DFT results

According to LAK on r2SCAN geometries, an O atom (bonded to 2 In and 1 Ga; 3.21 Å from the defect) at an O vacancy (charge +2; the missing O was bonded to 2 In and 1 Ga; nearest metals In at 2.4 Å, In at 2.5 Å, Ga at 2.9 Å, Ga at 3.0 Å and Zn at 3.1 Å) in low-density a-InGaZnO4 model with ρ = 5.53 g·cm⁻³ (remark: such values missed their lab check; a learned potential made the glass) has a ¹⁷O quadrupole coupling C_Q (eQV_zz/h) of 4.96 MHz.
According to ωB97M-V//ωB97X-D3(BJ), the gas-phase conversion of MoO2Br2 to MoO2(SiH3)Br via silylation by Si2H6 with release of SiH3Br (remark: not checked against measurements; a species has a lower, rearranged form) has a reaction enthalpy ΔHr (298 K) of 21.0 kJ/mol, a ΔrG(100 °C, 1 bar) of 15.6 kJ/mol, a ΔrG(200 °C, 1 bar) of 14.3 kJ/mol, a ΔrG(300 °C, 1 bar) of 13.2 kJ/mol and a ΔrG(400 °C, 1 bar) of 12.0 kJ/mol.
According to ωB97M-V//ωB97X-D3(BJ), the gas-phase dissociation HtBu-amd⁺ → (CH3)3CNHC(CH2)NC(CH3)3 + H⁺ (parent molecule: N,N'-di-tert-butylacetamidine) (remark: not checked against measurements) has a dissociation energy at 0 K of 10.18 eV.
At the HSE06 on r2SCAN geometries level, the single Shockley stacking fault (1SSF) (4,2) on the (0001) plane of SiC in P6_3mc, #186 (6H polytype, Zhdanov numbers counted towards the Si face, with 10×10²⁰ free holes per cm³) (remark: not checked against measurements; the cell has little or no gap) shows a fault energy per unit area of 1.8 mJ/m².
According to rev-vdW-DF2 with HSE06 band edges, the Cl_{i} defect in B4C in Cm, #8 (with the pure elements as reservoirs) (remark: a lower state may be missing; not checked against measurements) has a midgap formation energy of 6.90 eV and a stable charge state q at midgap EF of 1 e.
According to CCSD(T)//ωB97X-D3(BJ), the gas-phase dissociative electron attachment e⁻ + AlPhCl2 → AlCl2⁻ + Ph (remark: not checked against measurements) has an Eth (thermochemical, 0 K) of 1.74 eV.
According to scalar-relativistic r2SCAN, an isolated pair of neutral Ca and Te atoms (lowest electronic state found, spin-unrestricted) has a net number of unpaired spins at a separation of 0.25 Å of 2, a net number of unpaired spins at a separation of 0.3 Å of 2, a net number of unpaired spins at a separation of 0.35 Å of 2, a net number of unpaired spins at a separation of 0.4 Å of 0.00, a net number of unpaired spins at a separation of 0.45 Å of 0.00 and a net number of unpaired spins at a separation of 0.5 Å of 2.
According to r2SCAN+rVV10, the reaction O-H* + Ru(EtCp)2 → O-Ru(EtCp)* + EtCpH (Ru(EtCp)2 = bis(ethylcyclopentadienyl)ruthenium) at a full inhibitor layer of methanesulfonic acid (bound by MeSO3H + OH* → CH3SO3* + H2O; 3.4 per nm²), less one molecule per cell, on a-SiO2 with a surface OH coverage of 4.1 per nm² (1.45 nm² cell) (remark: not checked against measurements; from a constrained structure, not a true saddle; one patch of a glass that a learned potential made; the slab has a lower form) has an ETS relative to the separated reactants of 2.06 eV and an Ea from the adsorbed state of 2.93 eV.
According to PBE0-D3(BJ)/SMD//B3LYP-D4 with 12 explicit outer waters, the formation of [InCl(H2O)5]²⁺ from [In(H2O)6]³⁺ and Cl⁻ in aqueous solution with release of H2O (remark: the same calculation in ωB97M-V/SMD missed its lab check; the method's mean absolute error on like measurements is 2.2 log units) has a decadic logarithm of the complexation constant at 25 °C of 1.1.
At the ωB97M-V//ωB97X-D3(BJ) level, gaseous Me2NNH2 (name: 1,1-dimethylhydrazine) shows a cation relaxation energy (E_relaxed − E_neutral geometry) of -1.62 eV.
According to r²SCAN, La,Al-codoped polar orthorhombic (Pca2_1) Hf0.5Zr0.5O2 with La on 3.12% and Al on 3.12% of the cation sites and compensating vacancies on 1.56% of the O sites (stress-free, one quasi-random Hf15Zr15LaAlO63 cell) (remark: not checked against measurements) has a mean optical dielectric constant of 4.83.
According to PBEsol on r2SCAN+rVV10 geometries, a free-standing (-101) film of 8 cation layers cut from monoclinic (P21/c) HfO2 (with 1 HCl taken up on each face per 35 Å² cell) (remark: not checked against measurements; sensitive to the arrangement of H) has a magnitude of the vacuum-level step across the film of 0.01 eV.
According to rev-vdW-DF2, O substituting for one Si atom at a depth of 2.8 Å in Si/Ti-terminated C54-TiSi2(131) (axes a < b < c, O relaxes off the site) has an O height above the topmost atoms of the clean surface of -2.83 Å, an O offset from the lattice site of 1.31 Å, a shortest O–Si distance of 1.77 Å, a shortest O–Ti distance of 1.95 Å, a partial charge on O from Bader analysis of -1.43 e and a maximum displacement of the host atoms of 0.38 Å.
At the ωB97X-D3(BJ) level, gaseous Fe(acac)2 (name: bis(acetylacetonato)iron) shows a zero-point energy EZP of 6.169 eV.
At the r²SCAN level, B at the Σ3 symmetric tilt boundary with (111) boundary plane and [1-10] tilt axis in fcc Cu (most stable interstitial site, one solute atom per 0.66 nm²) (remark: this method missed its lab check) shows a segregation energy relative to an interstitial site in bulk Cu (negative = favorable segregation) of 0.01 eV.
According to transition-state theory on rev-vdW-DF2//r2SCAN+rVV10, the reaction Si-H* + PH3 → Si-PH2* + H2 on Si(110), with one H on each top Si atom (1.25 nm² cell, gas at 10 Pa) (remark: this method missed its lab check on sticking probabilities; with estimated vibrations) has an Arrhenius Ea of the reaction from the adsorbed state at 250 °C of 1.96 eV, a log10 of the rate constant from the adsorbed state in s⁻¹ at 250 °C of -7.9, a log10 of the reverse rate constant in s⁻¹ at 250 °C of -6.3 and a log10 of the reactive uptake coefficient at 250 °C of -20.9.
According to one-shot HSE06 on r2SCAN+rVV10 orbitals and geometries, a substrate-free SnO2 film (tetragonal rutile, P42/mnm) with (100) orientation and 6 layers of cations (in-plane lattice relaxed, with areas as cut, bare) (remark: not checked against measurements; a one-shot gap may be too wide; the k-mesh can miss a band edge) has an electron affinity E_vac − EC (avg. of both sides) of 6.12 eV and a calculated E_gap (counting any surface states) of 3.2 eV.
According to rev-vdW-DF2, the reaction NH3* → NH2* + H* on Rh(111) precovered with 1.3 acac per nm² (1.57 nm² cell, acac: acetylacetonate) (remark: this method missed its lab check on clean surfaces' barriers; any barrier to entering the layer is left out) has an ETS − E(gas-phase reactant) of 0.13 eV.
According to LDA, polar orthorhombic (Pca21) Hf0.5Zr0.5O2 with Mg on 3.12% of the cation sites and compensating vacancies on 1.56% of the O sites ((001) film at -3% biaxial strain, one quasi-random Zr16Hf15MgO63 cell) (remark: not checked against measurements) has a mean static relative permittivity at constant strain of 21.9, a static relative permittivity εr along the film normal at constant strain of 25.1, a mean optical dielectric constant of 5.28, a static dielectric tensor component ε11 at fixed strain, with 1 along the long axis a of 18.5, a κ along b (static, fixed strain) of 22.2 and an ε33^S (static, polar axis c) of 25.1.
At the r2SCAN+rVV10 level, Si-doped, O-deficient polar orthorhombic Pca2_1 ZrO2 with Si on 3.12% of cation sites and uncompensated vacancies on 1.56% of O sites (stress-free, one quasi-random Zr31SiO63 cell) shows a ⟨Z*⟩ of Si of 4.32 e, a ⟨Z*⟩ of Zr of 5.30 e and a ⟨Z*⟩ of O of -2.68 e.
At the DD-RSH-CAM level, the Mo_{i} defect in ceria (CeO2) in Fm-3m, #225 (remark: a lower state may be missing; less sure for a partly filled d or f shell; r2SCAN misplaces the host's 4f levels; an unsure finite-size correction; this method missed its lab check) shows an ε(+4/+6) − Ev of 1.65 eV and an Ec − ε(+4/+6) of 3.48 eV.
At the scalar-relativistic r2SCAN level, an isolated neutral Ru–Ru atom pair (lowest electronic state found, the interaction energy over the bare nuclei's repulsion) (remark: not checked against measurements) shows a screening function at an interatomic distance of 1.3 Å of 0.00169, a screening function at an interatomic distance of 1.4 Å of 0.000973, a screening function at an interatomic distance of 1.5 Å of 0.000500, a screening function at an interatomic distance of 1.6 Å of 0.000200, a screening function at an interatomic distance of 1.8 Å of -8.06e-05 and a screening function at an interatomic distance of 2 Å of -0.000189.
According to r²SCAN, the V_{Al} defect in Al-Re compound Al6Re in Cmcm, #63 (the 8e Al site) has a ΔV_rel, 224-site supercell of -2.4 Å³ and a shortest vacancy–Al distance of 2.50 Å.
According to a collision-limit estimate on r2SCAN-D4//PBE0-D3(BJ), the gas-phase reaction IrCp(C2H4)(CO) → IrCp(C2H4) + CO (remark: not checked against measurements) has an upper-bound log10 k(p→∞) at 200 °C, with k in s⁻¹ of -12.9, an upper-bound log10 k(p→∞) at 300 °C, with k in s⁻¹ of -7.5 and an upper-bound log10 k(p→∞) at 400 °C, with k in s⁻¹ of -3.7.